First-principles data

formula  case  theory  remark  quadrupole coupling C_Q of ¹⁷O [MHz]  field-gradient asymmetry η
a-InGaZnO₄ (cooling rate 3 K/ps)  O atom (bonded to 1 In, 2 Ga and 1 Zn; 3.93 Å from the defect) at interstitial H (charge -1; as H on metal; nearest metals In at 1.8 Å, Zn at 1.9 Å, Zn at 2.1 Å, Zn at 2.3 Å and In at 3.2 Å)  r²SCAN  such values missed their lab check; a learned potential made the glass; usually not the lowest form at this charge; includes a lasting rearrangement of the glass  -3.29  0.65